Computed values

tetragonal magnesium indium selenide (space group P-42m) was studied in DFT (r2SCAN), where its formation energy equals -0.9 eV/atom.

Within PET-OMat-S (machine-learned potential), Mg3YLu2Pd2Au (space group Amm2) (remark: without LO-TO splitting) is found to have a highest phonon wavenumber at q = 0 (without LO–TO splitting) of 270 cm⁻¹.